DFT results

[r2SCAN+D3(BJ)] CsKBi2O4 (C2): direction-averaged optical dielectric constant = 3.803, zero-frequency electronic refractive index (directional average) = 1.950
[DFT-PBEsol] LiYAuIn (F-43m, #216), in the LiYAuAl lattice (remark: doubtful): direction-averaged optical dielectric constant = 20.83, zero-frequency electronic refractive index (directional average) = 4.564
[DFT-PBEsol] MgCdSi2As4 (I-4, #82) (remark: doubtful): direction-averaged optical dielectric constant = 11.86, lattice thermal conductivity (κ_xx + κ_yy + κ_zz)/3 at 300 K = 7.590 W/m-K, κ_lat ⊥ c at 300 K = 7.861 W/m-K, c-axis lattice thermal conductivity at 300 K = 7.049 W/m-K, average κ_L at 300 K (isotopically pure) = 7.706 W/m-K, zero-frequency electronic refractive index (directional average) = 3.443
[DFT-PBEsol] GaB4P4Sb (I-4, #82): direction-averaged optical dielectric constant = 11.16, zero-frequency electronic refractive index (directional average) = 3.341
[r2SCAN+D3(BJ)] MgCdZn2S4 (I-42m, #121), -0.75% [110] uniaxial strain: direction-averaged optical dielectric constant = 4.976, zero-frequency electronic refractive index (directional average) = 2.231
[DFT-PBEsol] MgB2Se3S (Cm, #8): direction-averaged optical dielectric constant = 6.726, zero-frequency electronic refractive index (directional average) = 2.593
[DFT-r2SCAN] AgZnHgI5 (P1, #1): direction-averaged optical dielectric constant = 4.285, zero-frequency electronic refractive index (directional average) = 2.070
[AM05] H4NF-III: direction-averaged optical dielectric constant = 2.455, zero-frequency electronic refractive index (directional average) = 1.567, birefringence Δn (n_e − n_o) = 0.000 [measured: H4NF (solid, P63mc): refractive index = 1.312 (extrapolated to infinite wavelength)]
[DFT-r2SCAN] Cs4Si2AsP3 (Cm, #8): direction-averaged optical dielectric constant = 5.200, zero-frequency electronic refractive index (directional average) = 2.280
[DFT-r2SCAN] In2GaAlSe4 (C2, #5), (001) in-plane biaxial strain of +4.5%: direction-averaged optical dielectric constant = 8.373, zero-frequency electronic refractive index (directional average) = 2.894
[DFT-r2SCAN] LuSc3S4F4 (I4mm, #107), (110) in-plane biaxial strain of +1.5% (remark: doubtful): direction-averaged optical dielectric constant = 6.963, zero-frequency electronic refractive index (directional average) = 2.639
[DFT-r2SCAN] K3Ag2AuF6 (C2/m, #12): direction-averaged optical dielectric constant = 2.542, zero-frequency electronic refractive index (directional average) = 1.594
[DFT-PBEsol] Cu2InAlO4 (C2/m) (remark: doubtful): direction-averaged optical dielectric constant = 5.493, zero-frequency electronic refractive index (directional average) = 2.344
[DFT-r2SCAN] Sr3Ca3GeS8 (R-3m, #166) (remark: doubtful): direction-averaged optical dielectric constant = 4.694, zero-frequency electronic refractive index (directional average) = 2.167
[DFT-PBEsol] HfTi2SiC4 (P3m1, #156) (remark: doubtful): direction-averaged optical dielectric constant = 17.99, zero-frequency electronic refractive index (directional average) = 4.242
[DFT-PBEsol] chalcopyrite AgAlSe2, +2% [100] uniaxial strain (remark: doubtful): direction-averaged optical dielectric constant = 7.391, zero-frequency electronic refractive index (directional average) = 2.719 [measured: unstrained AgAlSe2 (chalcopyrite, I-42d): refractive index = 2.47]